Computed values

We ran HSE06 hybrid DFT on wurtzite MgTe and found that its calculated least direct gap is 3.38 eV and its calculated band gap with spin-orbit coupling is 3.09 eV. When it is measured, the band gap is 3.49 eV (β, wurtzite, direct).

When a (112)-oriented surface of orthorhombic Sc2Fe2RuAl (space group Cmcm) is calculated with r2SCAN meta-GGA, the work function is 3.41 eV.

When tetragonal NaCrF6 (space group P4_2/mcm) is calculated with r²SCAN+U+rVV10 (remark: the magnetic order is undecided), the largest atomic moment is 0.87 μB, the magnetisation is 0.00 T and the lead of parallel spins over the best other order is -1 meV per magnetic atom.

We ran r2SCAN meta-GGA on triclinic Sr2CoCrO8 (space group P-1) and found that its magnetic moment is 0.08 μB/atom.

When orthorhombic SrIn2S4 (space group Fddd) is calculated with r²SCAN+rVV10, the bulk modulus is 41 GPa.

When tetragonal Ba4GeTe2 (space group I-42d) is calculated with HSE06 hybrid DFT, the calculated band gap is 1.01 eV.

When Ba3Pd2 (space group Pnnm) is calculated with r2SCAN meta-GGA, the formation energy is -0.48 eV/atom.

We ran r²SCAN+rVV10 on petzite (Ag3AuTe2) and found that its shear modulus is 13 GPa and its Young's modulus is 36 GPa.

We ran RPBE on a (010)-oriented surface of orthorhombic ThPd5Cd2 (space group Pbam) and found that its surface energy is 0.86 J/m2.

We ran r2SCAN meta-GGA on tetragonal ZnZr(PO4)2 (space group I-4m2) and found that its density is 4.58 g/cm³ and its cohesive energy is 5.72 eV/atom.

When a (100)-oriented surface of orthorhombic Ti2TaIr3 (space group Pmma) is calculated with RPA, on RPBE's structures, the adsorption energy of H in the RPA is -0.79 eV.

We ran r²SCAN+rVV10 on rhombohedral ordered ScSe0.2S0.8 (space group R-3m) and found that its volume is 18.0 Å³/atom.

When Ti3Os2C2 (space group R-3m) is calculated with r2SCAN meta-GGA, the density is 10.63 g/cm³, the cohesive energy is 7.05 eV/atom and the states at Fermi level is 0.478 per eV per atom.

We ran DFT-LDA on NbRuSi2 (space group Pnma) and found that its formation energy is -0.70 eV/atom.

When monoclinic Cs5Y6CuSe12 (space group P2_1/m) is calculated with r²SCAN+rVV10, the elongation of the equilibrium shape is 1.11, the flatness of the equilibrium shape is 1.65, the share of the equilibrium shape on its main form of face is 44 %, the mean surface energy of the equilibrium shape is 0.49 J/m², the formation energy of a 5 nm particle is -1.805 eV per atom and the sphericity of the equilibrium shape is 0.85.

When monoclinic Pd5Te (space group C2/m) is calculated with r2SCAN meta-GGA, the density is 11.43 g/cm³, the energy above competing phases is 25 meV/atom, the cohesive energy is 3.98 eV/atom and the states at Fermi level is 0.71 per eV per atom.

We ran r²SCAN+rVV10 on trigonal Bi4GeTe7 (space group P-3m1) and found that its density is 7.44 g/cm³, its energy above competing phases is 11 meV/atom and its cohesive energy is 2.87 eV/atom. As measured, Bi4GeTe7 (P-3m1) has a density of 7.638 g/cm³ (trigonal, calculated from lattice parameters).

When Cs2MgGeTe2Se2 (space group C2) is calculated with HSE06+D3, the calculated band gap is 2.50 eV.

When Zn3Ga4Al3Ge3N13 (space group C2221) is calculated with r2SCAN meta-GGA, the volume is 11.1 Å³/atom.

We ran r²SCAN0 on Ba24HgHf5O34(O2) (space group P1) and found that its density is 6.78 g/cm³ and its energy above competing phases is 92 meV/atom.

We ran r²SCAN+D4 on a (001)-oriented surface of tetragonal Ta2Se (space group P4/nmm) and found that its work function is 3.71 eV.

We ran HSE06 hybrid DFT on monoclinic Cu3Hg2Be2In2AlTe10 (space group C2) and found that its calculated least direct gap is 1.50 eV, its calculated band gap with spin-orbit coupling is 1.25 eV, its density is 6.15 g/cm³ and its energy above competing phases is 13 meV/atom.

We ran r2SCAN meta-GGA on trigonal BaBe2(PO4)2 (space group P-3) and found that its magnetic moment is 0.00 μB/atom.

We ran r2SCAN meta-GGA on orthorhombic LiSiB6 (space group Cmce) and found that its formation energy is -0.23 eV/atom.